Simulation summary

Calculations on Zr$_{2}$WC$_{2}$ (P4/mbm, no. 127) with HSE06 hybrid DFT yield a mean density of states in a window of roughly ±0.2 eV centred on E$_{F}$ of 0.193 states/eV per atom, a Voigt–Reuss–Hill shear modulus of 143.2 GPa, an E$_{Hill}$ of 358.2 GPa, an elastic stiffness constant C$_{11}$ of 454.0 GPa, an elastic stiffness constant C$_{12}$ of 154.2 GPa and an elastic stiffness constant C$_{13}$ of 125.4 GPa.
With PBEsol+SOC, we obtain for TaMn$_{2}$Ga (P4/mmm, no. 123) ((001)-plane biaxial strain: +3.6%) a mean density of states in a window of roughly ±0.2 eV centred on E$_{F}$ of 0.713 states/eV per atom, a maximum spin magnetic moment on a single atom of 1.174 μB and a max. abs. orbital moment on a single atom of 0.043 μB.
With DFT-LDA, we obtain for IrCo$_{3}$ (Pm$\bar{3}$m, no. 221) (remark: doubtful) a mean density of states in a window of roughly ±0.2 eV centred on E$_{F}$ of 1.453 states/eV per atom and a spin polarization near the Fermi level of 3.06 %.
With DFT-LDA, we obtain for Hf$_{2}$ReRh (P4/mmm, no. 123) a mean density of states in a window of roughly ±0.2 eV centred on E$_{F}$ of 0.305 states/eV per atom.
With DFT (PBEsol), we obtain for Ta$_{9}$Ir (C2/m, no. 12) (under uniaxial strain of -2% in the [010] direction) a mean density of states in a window of roughly ±0.2 eV centred on E$_{F}$ of 0.917 states/eV per atom, an E$_{strain}$ of 4.103 meV atom⁻¹ and a uniaxial stress σ (positive in tension) of -3.467 GPa.
Calculations on Sc$_{2}$TiO (P6$_{3}$/mmc, no. 194) with r2SCAN meta-GGA yield a mean density of states in a window of roughly ±0.2 eV centred on E$_{F}$ of 0.802 states/eV per atom.
With DFT (PBEsol), we obtain for AgCu8 (R-3) (remark: doubtful) a mean density of states in a window of roughly ±0.2 eV centred on E$_{F}$ of 0.299 states/eV per atom.
With HSE06 hybrid DFT, we obtain for UAuAs$_{2}$ (P4/nmm, no. 129) a mean density of states in a window of roughly ±0.2 eV centred on E$_{F}$ of 0.322 states/eV per atom, a spin polarization near the Fermi level of 40.09 % and a maximum spin magnetic moment on a single atom of 2.018 μB.
With rev-vdW-DF2, we obtain for Nb$_{3}$Se$_{2}$Te$_{4}$ (P$\bar{6}$m2, no. 187) a mean density of states in a window of roughly ±0.2 eV centred on E$_{F}$ of 1.118 states/eV per atom.
Calculations on PdNi$_{2}$Ge$_{4}$ (R$\bar{3}$m, no. 166) with DFT (PBEsol) yield a mean density of states in a window of roughly ±0.2 eV centred on E$_{F}$ of 0.337 states/eV per atom.
With HSE03, we obtain for Ti$_{6}$Y$_{2}$N (P$\bar{3}$m1, no. 164) (using the Ti$_{6}$In$_{2}$N cell parameters) (remark: doubtful: the average over energy may be far from the value at the Fermi level itself, and can even change the other way) a mean density of states in a window of roughly ±0.2 eV centred on E$_{F}$ of 0.734 states/eV per atom.
Calculations on ScRuC2 (P4/nmm) with PBEsol+SOC yield a mean density of states in a window of roughly ±0.2 eV centred on E$_{F}$ of 0.531 states/eV per atom.
With DFT (PBEsol), we obtain for Au$_{2}$SnSb$_{2}$ (R$\bar{3}$m, no. 166) ((0001)-plane biaxial strain: -1.5%) a mean density of states in a window of roughly ±0.2 eV centred on E$_{F}$ of 0.474 states/eV per atom and an average in-plane stress (tensile positive) of -0.541 GPa.
With HSE06 hybrid DFT, we obtain for NbAl$_{6}$ (C2/m, no. 12) (under uniaxial strain of +1.6% in the [001] direction) a mean density of states in a window of roughly ±0.2 eV centred on E$_{F}$ of 0.306 states/eV per atom, an E$_{strain}$ of 2.245 meV atom⁻¹ and a uniaxial stress σ (positive in tension) of 2.915 GPa.
Calculations on MgZrPt$_{4}$Ga$_{2}$ (Amm2, no. 38) with WC yield a mean density of states in a window of roughly ±0.2 eV centred on E$_{F}$ of 0.353 states/eV per atom.
Calculations on CoCuSn (I4mm) (at 8 GPa) with N12 yield a mean density of states in a window of roughly ±0.2 eV centred on E$_{F}$ of 0.564 states/eV per atom, a Fermi velocity averaged over the Fermi surface of 4.258 10⁵ m/s, a spin polarization near the Fermi level of -17.27 % and a maximum spin magnetic moment on a single atom of 0.625 μB.